{"formula": "Al5InWO12", "sg": "P1", "case": "-0.5% (001) biaxial strain", "xc": "PET-OMat-S (machine-learned potential)", "energy relative to the unstrained structure [meV per atom]": 0.421, "average in-plane stress (tensile positive) [GPa]": -1.303}
{"formula": "Ga2AlAs3", "sg": "Imm2", "case": "+4.5% (001) biaxial strain", "xc": "PBEsol", "energy relative to the unstrained structure [meV per atom]": 28.91, "average in-plane stress (tensile positive) [GPa]": 4.266}
{"formula": "wurtzite boron nitride", "case": "[0001] axis strained uniaxially by -1%", "xc": "PET-MAD-S 1.6+D3(BJ) (machine-learned potential)", "energy relative to the unstrained structure [meV per atom]": 1.860, "uniaxial normal stress (compression negative) [GPa]": -10.48}
{"formula": "Hf3ZrS8", "sg": "C2/m", "case": "-1.5% (100) biaxial strain", "xc": "PET-OMat-S+D3(BJ) (machine-learned potential)", "energy relative to the unstrained structure [meV per atom]": 5.239, "average in-plane stress (tensile positive) [GPa]": -2.723}
{"formula": "4H-carborundum", "case": "+2.4% (0001) biaxial strain", "xc": "PET-OMAD-S (machine-learned potential)", "energy relative to the unstrained structure [meV per atom]": 20.34, "average in-plane stress (tensile positive) [GPa]": 12.54}
{"formula": "1T-stannic selenide", "case": "[1-100] axis strained uniaxially by -0.75%", "xc": "PBE+D3(BJ)", "energy relative to the unstrained structure [meV per atom]": 0.406, "uniaxial normal stress (compression negative) [GPa]": -0.674}
{"formula": "CdI2-type magnesium diiodide", "case": "[1-100]–[11-20] shear strain: +1.12%", "xc": "PBE+D3(BJ)", "energy relative to the unstrained structure [meV per atom]": 0.233, "shearing stress (τ) [GPa]": 0.200}
{"formula": "CaCu5-type YCo5", "case": "-1.5% (0001) biaxial strain, out-of-plane dimension fixed", "xc": "SevenNet-l3i5 (machine-learned potential)", "energy relative to the unstrained structure [meV per atom]": 5.864, "average in-plane stress (tensile positive) [GPa]": -4.663}
{"formula": "B1 indium mononitride", "case": "-2.25% (001) biaxial strain, out-of-plane dimension fixed", "xc": "MACE-MPA-0 (machine-learned potential)", "energy relative to the unstrained structure [meV per atom]": 17.93, "average in-plane stress (tensile positive) [GPa]": -10.71}
{"formula": "CdHgS2", "sg": "P3m1", "case": "+2% uniaxial deformation along [0001], cell otherwise fixed", "xc": "Stillinger-Weber (force field)", "energy relative to the unstrained structure [meV per atom]": 3.532, "uniaxial normal stress (compression negative) [GPa]": 2.245}
{"formula": "barium metatitanate", "sg": "Amm2", "case": "[001] axis strained uniaxially by +1.5%", "xc": "PBEsol", "energy relative to the unstrained structure [meV per atom]": 1.317, "uniaxial normal stress (compression negative) [GPa]": 2.431}
{"formula": "CsTlTiF6", "sg": "P3m1", "case": "-3% uniaxial deformation along [11-20], cell otherwise fixed", "xc": "PET-OMat-S (machine-learned potential)", "energy relative to the unstrained structure [meV per atom]": 1.765, "uniaxial normal stress (compression negative) [GPa]": -0.962}
{"formula": "NbAlN2", "sg": "P-3m1", "case": "+2.4% (0001) biaxial strain", "xc": "MACE-MPA-0 (machine-learned potential)", "energy relative to the unstrained structure [meV per atom]": 20.90, "average in-plane stress (tensile positive) [GPa]": 13.30}
{"formula": "TaPt4S10", "sg": "C2/m", "case": "-3% (100) biaxial strain", "xc": "PBE+D3(BJ)", "energy relative to the unstrained structure [meV per atom]": 13.19, "average in-plane stress (tensile positive) [GPa]": -3.954}
{"formula": "ZnP2O6", "sg": "C2/c", "case": "+2.25% shear strain between [001] and [010]", "xc": "PBE", "energy relative to the unstrained structure [meV per atom]": 0.867, "shearing stress (τ) [GPa]": 1.036}
{"formula": "FeCoPdNi", "sg": "Pmmm", "case": "-3% (100) biaxial strain", "xc": "EAM (force field)", "energy relative to the unstrained structure [meV per atom]": 11.34, "average in-plane stress (tensile positive) [GPa]": -5.345}
{"formula": "HfNiSi", "sg": "F-43m", "case": "-0.75% (001) biaxial strain", "xc": "PBE", "energy relative to the unstrained structure [meV per atom]": 1.774, "average in-plane stress (tensile positive) [GPa]": -2.283}
{"formula": "GeZrO4", "sg": "Cmmm", "case": "+1% uniaxial strain along [010]", "xc": "rigid-ion Morse (force field)", "energy relative to the unstrained structure [meV per atom]": 1.911, "uniaxial normal stress (compression negative) [GPa]": 5.471}
{"formula": "Ca5Ga2As6", "sg": "Pbam", "case": "-2.4% (100) biaxial strain", "xc": "PET-OMAD-S (machine-learned potential)", "energy relative to the unstrained structure [meV per atom]": 10.61, "average in-plane stress (tensile positive) [GPa]": -3.140}
{"formula": "InAlSb2", "sg": "P-4m2", "case": "[100] axis strained uniaxially by -0.5%", "xc": "PET-MAD-S 1.6 (machine-learned potential)", "energy relative to the unstrained structure [meV per atom]": 0.158, "uniaxial normal stress (compression negative) [GPa]": -0.314}
{"formula": "arsenic(V) fluoride", "sg": "I4/m", "case": "+1.6% (001) biaxial strain", "xc": "PBE+D3", "remark": "doubtful: it relaxed to a cell whose proportions differ from the given one's by over 8%", "energy relative to the unstrained structure [meV per atom]": 1.486, "average in-plane stress (tensile positive) [GPa]": 0.939}
{"formula": "cubic barium zirconium oxide", "case": "-0.75% (001) biaxial strain", "xc": "rigid-ion Morse (force field)", "energy relative to the unstrained structure [meV per atom]": 2.257, "average in-plane stress (tensile positive) [GPa]": -3.328}
{"formula": "WMo3S4Se4", "sg": "P3m1", "case": "[11-20] axis strained uniaxially by +3%", "xc": "GFN1-xTB (tight binding)", "remark": "doubtful: it relaxed to a cell whose proportions differ from the given one's by over 8%", "energy relative to the unstrained structure [meV per atom]": 6.838, "uniaxial normal stress (compression negative) [GPa]": 3.831}
{"formula": "Ta4Nb4As3P5", "sg": "Pm", "case": "-0.8% uniaxial strain along [100]", "xc": "PET-MAD-S 1.6 (machine-learned potential)", "energy relative to the unstrained structure [meV per atom]": 0.753, "uniaxial normal stress (compression negative) [GPa]": -1.826}
{"formula": "Mo2SSe3", "case": "sheet, both in-plane lattice constants changed by +0.8%", "xc": "PET-MAD-S 1.6 (machine-learned potential)", "energy relative to the unstrained structure [meV per atom]": 1.609, "avg. in-plane σ_2D (tension > 0) [N/m]": 1.000}
{"formula": "InSbSeTe2", "sg": "R3m", "case": "+1.5% uniaxial deformation along [1-100], cell otherwise fixed", "xc": "PBE+D3(BJ)", "energy relative to the unstrained structure [meV per atom]": 1.515, "uniaxial normal stress (compression negative) [GPa]": 1.102}
{"formula": "Sn3Ge3N8", "sg": "R3", "case": "+0.8% (0001) biaxial strain", "xc": "PET-MAD-S 1.6 (machine-learned potential)", "energy relative to the unstrained structure [meV per atom]": 1.487, "average in-plane stress (tensile positive) [GPa]": 2.293}
{"formula": "Ga6TeS2Se3", "sg": "P321", "case": "-3.6% biaxial strain in the (0001) plane", "xc": "PET-OMat-S+D3(BJ) (machine-learned potential)", "energy relative to the unstrained structure [meV per atom]": 24.47, "average in-plane stress (tensile positive) [GPa]": -4.713}
{"formula": "ZrSnS2Se2", "case": "sheet, +1% uniaxial strain along a shortest lattice vector", "xc": "PBEsol", "energy relative to the unstrained structure [meV per atom]": 0.784, "uniaxial stress (tension positive) [N/m]": 0.656}
{"formula": "Mo2S3Se", "sg": "Pmn21", "case": "-1.5% (010) biaxial strain", "xc": "GFN1-xTB (tight binding)", "remark": "doubtful: it relaxed to a cell whose proportions differ from the given one's by over 8%", "energy relative to the unstrained structure [meV per atom]": 4.802, "average in-plane stress (tensile positive) [GPa]": -2.835}
{"formula": "CsW3O9", "sg": "P6/mmm", "case": "+1% uniaxial strain along [0001]", "xc": "SevenNet-l3i5 (machine-learned potential)", "energy relative to the unstrained structure [meV per atom]": 2.066, "uniaxial normal stress (compression negative) [GPa]": 4.431}
{"formula": "berlinite AlPO4", "sg": "P3121", "case": "+2% biaxial strain in the (0001) plane, other dimensions held", "xc": "PET-MAD-S 1.6+D3(BJ) (machine-learned potential)", "energy relative to the unstrained structure [meV per atom]": 2.386, "average in-plane stress (tensile positive) [GPa]": 1.479}